Calculated properties

According to r2SCAN, a Zn atom (bonded to 4 O; 3.82 Å from the defect) at an O vacancy holding two H (charge 0; as two H on metals; the missing O was bonded to 2 In and 1 Ga; nearest metals Ga at 1.9 Å, In at 2.3 Å, In at 2.3 Å, In at 3.5 Å and Zn at 4.0 Å) in a-InGaZnO4 (low density, 4.75 g/cc) (remark: such values missed their lab check; a learned potential made the glass) has a ⁶⁷Zn quadrupolar coupling constant C_Q of 22.1 MHz and a quadrupolar asymmetry parameter ηQ of 0.44.